Calculated properties

[HISS+SOC] BiSb₃Se₆ (0 1 0) surface (P2₁/m, No. 11), film thickness 8.0 Å: calculated smallest direct gap = 1.791 eV
[r2SCAN+D3(BJ)] Ga₂In₂Se₃Te (Pm, No. 6): calculated smallest direct gap = 0.723 eV
[HISS+SOC] AsSe₂ (C2/m, No. 12), 2D form, 3-layer: calculated smallest direct gap = 1.809 eV
[HISS] MgBa₂F₆, thin (100)-oriented layer, slab thickness of about 8 Å, indexed in the ordered cell, F atoms nearest the surface replaced with H: calculated smallest direct gap = 4.862 eV
[DFT-LDA] Ag2O3 (Fdd2), (110) surface, 16.2 Å film (remark: doubtful: the gap is so narrow that the bands may be crossed or inverted): calculated smallest direct gap = 0.108 eV
[HSE06+D3] HfSn2Se6 (P-31m): calculated smallest direct gap = 1.269 eV
[r²SCAN] Rb4BeP2 (R-3m), (11-20) surface, 11.5 Å film: calculated smallest direct gap = 0.843 eV
[r2SCAN+D3(BJ)] SbSeCl (P6₃mc, No. 186): calculated smallest direct gap = 1.153 eV
[HSE] CaLiAs, thin (001)-oriented layer, approximately 8 Å thick, with Ba on the outermost Ca sites: calculated smallest direct gap = 0.778 eV
[HSE12] InGeTe₃ (P3̄1m, No. 162), 2D form, 4-layer: calculated smallest direct gap = 1.382 eV
[WC] ZnBeS₂ (1 0 0) surface (Pna2₁, No. 33), film thickness 15.5 Å: calculated smallest direct gap = 3.126 eV
[rev-vdW-DF2] Mo₃S₂Se₃Te (Cm, No. 8), 2D form, 1-layer slab: calculated smallest direct gap = 1.497 eV